First-principles data

compound & system & theory & remark & result \\
\hline
SiHMe3 adsorbed on hydroxylated wurtzite ZnO(0001), with 5.6 bridging OH per nm² & molecularly adsorbed at 0.92 per nm² & r2SCAN+rVV10 & the slab has an unscreened polarization field; at best metastable, as a reacted form is lower in r2SCAN+rVV10 & deformation energy of the surface 0.02 eV; adsorbate deformation energy 0.01 eV; E$_{int}$ between the deformed adsorbate and surface -0.60 eV; nonlocal correlation contribution to the adsorption energy (dispersion) -0.35 eV \\
HNMe2 adsorbed on GaN(10-10), with one F on each top Ga and one H on each top N & molecularly adsorbed at 1.01 per nm² & r2SCAN+rVV10 & - & deformation energy of the surface 0.30 eV; adsorbate deformation energy 0.02 eV; E$_{int}$ between the deformed adsorbate and surface -1.28 eV; nonlocal correlation contribution to the adsorption energy (dispersion) -0.27 eV \\
CO$_{2}$ on non-crystalline HfO$_{2}$ with 6.7 F per nm² & molecularly adsorbed at 0.84 per nm² & r2SCAN+rVV10 & one small patch, and a learned potential made the glass; the surface is metastable, as it has a lower form; a bond of the surface opens & deformation energy of the surface 0.13 eV; adsorbate deformation energy 0.02 eV; E$_{int}$ between the deformed adsorbate and surface -0.77 eV; nonlocal correlation contribution to the adsorption energy (dispersion) -0.14 eV; zero-point vibrational energy difference upon adsorption 0.03 eV; highest harmonic ν̃ of the adsorbate 2423 1/cm \\
SiMe3(NHSiMe3) adsorbed on Si(110), with one H on each top Si atom & molecularly adsorbed at 0.80 per nm² & r2SCAN+rVV10 & - & deformation energy of the surface 0.01 eV; adsorbate deformation energy 0.03 eV; E$_{int}$ between the deformed adsorbate and surface -0.47 eV; nonlocal correlation contribution to the adsorption energy (dispersion) -0.37 eV \\